| Crystal | Symmetry | Functional | Superconducting T$_c$ within the isotropic approximation to Eliashberg theory [K] |
|---|---|---|---|
| Al$_2$IrLi | Fm-3m | isotropic Eliashberg theory in PBEsol | 0.6 |